Simulation summary

crystal, space group, theory, mean distance from Ge to its 4 nearest neighbours [Å], mean distance from Si to its 4 nearest neighbours [Å]
LiAlSiGeO6, "C2, #5", GGA-PBE, 1.765, 1.645